DFT results

When GeInSbS$_{4}$ [I$\bar{4}$m2] is calculated with MACE-MPA-0 (machine-learned potential), the volume is 23 Å³/atom.